{"formula": "Th2Ni2I", "sg": "P63/mmc, hexagonal", "xc": "DFT (PBEsol)", "αK_T (PBEsol, 300 K) [MPa/K]": 1.89}
{"formula": "SrLu2O4", "sg": "Cmcm", "xc": "r2SCANh", "calculated smallest valence-to-conduction band separation at the same k-point [eV]": 4.53, "calculated density [g/cm³]": 8.47}
{"formula": "KNb3O2N4", "sg": "C2/c, monoclinic", "xc": "r2SCAN+rVV10", "modulus of rigidity [GPa]": 36, "Young's modulus E [GPa]": 94}
{"formula": "LuCuCl4", "sg": "I41/a, tetragonal", "xc": "r2SCAN+rVV10", "heat of formation [eV/atom]": -1.9}
{"formula": "La3Ni", "sg": "Pnma, orthorhombic", "xc": "DFT (PBE)", "V/N [Å³ per atom]": 30}
{"formula": "KMg(CO3)(HCO3)", "sg": "P1, triclinic", "xc": "PBE0", "heat of formation [eV/atom]": -1.8}
{"formula": "RbMnCrF6", "sg": "Imma, orthorhombic", "xc": "DFT (PBE)", "V/N [Å³ per atom]": 16}
{"formula": "SrPt2", "sg": "P6/mmm", "xc": "DFT (PBE)", "V/N [Å³ per atom]": 24}
{"formula": "Sc2TeO6", "sg": "P42/mnm, tetragonal", "xc": "DFT (PBE)", "V/N [Å³ per atom]": 12}
{"formula": "Ag2PSe3", "sg": "R-3, rhombohedral", "xc": "optB86b-vdW", "calculated density [g/cm³]": 6.02}
{"formula": "LuYO3", "sg": "R-3, rhombohedral", "xc": "DFT (PBE)", "V/N [Å³ per atom]": 14}
{"formula": "CdAs2", "sg": "I4122", "xc": "r2SCAN+rVV10", "modulus of rigidity [GPa]": 22, "Young's modulus E [GPa]": 57}
{"formula": "AlNb3O6", "sg": "R-3c, rhombohedral", "case": "no spin", "xc": "DFT (r2SCAN)", "V/N [Å³ per atom]": 11}
{"formula": "orthorhombic WP", "xc": "DFT (PBE)", "modulus of rigidity [GPa]": 119, "Young's modulus E [GPa]": 303}
{"formula": "GdPt2", "sg": "Fd-3m, cubic", "xc": "DFT (PBE)", "maximum on-site magnetic moment [Bohr magnetons]": 6.95, "μ_0M_s [T]": 0.00, "magnitude of the spin polarization at the Fermi level [%]": 0.0, "energy of the lowest non-ferromagnetic order relative to the ferromagnetic state [meV per magnetic atom]": -2, "lab value": "saturation moment per atom = 2.26 μB"}
{"formula": "TlCdVO4", "sg": "P1, triclinic", "xc": "DFT (r2SCAN)", "V/N [Å³ per atom]": 18}
{"formula": "NaMn2HS2", "sg": "I4mm, tetragonal", "xc": "DFT (r2SCAN)", "calculated bandgap energy [eV]": 0.5}
{"formula": "Li2ThN2", "sg": "P-3m1, trigonal", "case": "gap: HSE06, wavelength: 589, thickness: 500", "xc": "r2SCAN with independent particles and HSE06's gap", "electronic contribution to the relative permittivity at the independent-particle level": 5.82}
{"formula": "ScFe6Co6", "sg": "R-3m, rhombohedral", "xc": "DFT (r2SCAN)", "magnetization M [μB/atom]": 2.1}
{"formula": "LiAlH4", "sg": "P21/c, monoclinic", "xc": "hybrid DFT (HSE06)", "calculated smallest valence-to-conduction band separation at the same k-point [eV]": 5.46}
{"formula": "CsZnAsSe4", "sg": "I-4", "xc": "DFT (r2SCAN)", "V/N [Å³ per atom]": 34}
{"formula": "NdBi2O4Cl", "sg": "P4/mmm, tetragonal", "xc": "r2SCAN+rVV10", "heat of formation [eV/atom]": -2.2}
{"formula": "Tb3BO6", "sg": "Cmc21, orthorhombic", "xc": "DFT (PBE)", "V/N [Å³ per atom]": 13}
{"formula": "CaMnFeGe2", "sg": "I-4m2, tetragonal", "xc": "DFT (r2SCAN)", "heat of formation [eV/atom]": -0.4}